With ωB97M-V//ωB97X-D3(BJ), we obtain for the gas-phase protolysis SiCl4 + HCOOH → SiCl3OCHO + HCl (remark: this method missed its lab check on activation energies) an activation enthalpy at 298 K relative to the separated reactants on the singlet surface of 74.0 kJ mol⁻¹.
Calculations on the reaction [C5H7O2]* + Mo(C6H6)2 → [C5H7O2]Mo(C6H6)* + C6H6 at a full inhibitor layer of acetylacetone (enol) (bound by Hacac + NH2* → C5H7O2* + NH3; 3.4 per nm²) on amorphous Si3N4 surface with 4.3 NH2 nm⁻² and 4.3 NH nm⁻² (slab cell with a surface area of 1.16 nm²) with rev-vdW-DF2//r2SCAN+rVV10 (remark: not checked against measurements; a structure isn't fully relaxed; from a constrained structure, not a true saddle; its edge-sharing tetrahedra may be unusually reactive; one patch of a glass that a learned potential made; the slab has a lower form; the top may be a constrained point on the way into the layer) yield a transition-state energy relative to the separated reactants of 1.09 eV.
Calculations on an O atom (neighbours Ga at 1.85 Å (which has 4 O), Ga at 1.99 Å (5 O), In at 2.23 Å (6 O), In at 2.47 Å (5 O); 3.33 Å from the defect) at an O vacancy (charge +2; the missing O was bonded to 2 Ga and 1 Zn; nearest metals Zn at 2.3 Å, Ga at 2.5 Å, Ga at 2.7 Å, In at 3.3 Å and Ga at 3.8 Å) in amorphous InGaZnO4 of low density (5.24 g/cm³) with LAK ΔSCF on r2SCAN geometries (remark: not checked against measurements; a learned potential made the glass; includes a lasting rearrangement of the glass; without the cell's charged background, about 0.2 eV higher per unit of positive charge) yield an O 1s core-level binding energy shift relative to the O average in the defect-free film of 0.02 eV.
Calculations on a neutral Sc atom interacting with a neutral Br atom in vacuum (lowest-energy electronic solution found, vs. two non-interacting atoms) with scalar-relativistic LDA (remark: not checked against measurements) yield a potential energy of interaction with the atoms 0.6 Å apart of 724.1 eV, a potential energy of interaction with the atoms 0.7 Å apart of 445.5 eV, a potential energy of interaction with the atoms 0.8 Å apart of 286.3 eV, a potential energy of interaction with the atoms 0.9 Å apart of 185.7 eV, a potential energy of interaction with the atoms 1 Å apart of 120.3 eV and a potential energy of interaction with the atoms 1.1 Å apart of 78.06 eV.
Calculations on the reaction O-H* + hexyne → O-(hexyne·H)* (hexyne = 3-hexyne) on amorphous Al2O3 with 7.2 OH/nm² (slab cell with a surface area of 1.11 nm²) with rev-vdW-DF2//r2SCAN+rVV10 (remark: r2SCAN+rVV10 missed its lab check on barriers; a lower path may exist; one patch of a glass that a learned potential made; the slab has a lower form) yield a transition-state energy relative to the separated reactants of 0.90 eV.
With a mean-field microkinetic model on rev-vdW-DF2 (worse than guessing on published processes), we obtain for thermal ALD of Ru on Ru(0001) from RuF5, then NH3 (doses: 10 Pa for 2 s then 100 Pa for 10 s, with 5 s purges) (remark: this model missed its lab check; by-products leave only because the model's crowding weakens their binding; self-limited growth) a net per-cycle Ru growth at 400 °C of 0.56 atoms/nm².
Calculations on the H-transfer step from adsorbed MoO(OH)I2 to the Mo(111) surface, MoO(OH)I2* → MoO2I2* + H* with r2SCAN+rVV10//rev-vdW-DF2 (remark: this method puts whole depositions too far uphill; a bond is so stretched that an adsorbate may be little more than its pieces) yield a ΔE of reaction with adsorbates at infinite separation of -0.66 eV.
With r2SCAN-D4//ωB97X-D3(BJ), we obtain for gaseous CF3C≡CH (name: 3,3,3-trifluoropropyne) (remark: this method's mean absolute error is over its lab check's limit) an ionisation energy (vertical) of 11.78 eV.